- Ba3Sr3P3ICl2 (Cm): r2SCAN V/N 34.6 Å³/atom
- tetragonal NaInGeO₄ (I4̄, No. 82): r2SCAN (remark: without LO-TO splitting) highest Γ-point phonon frequency 802 cm^-1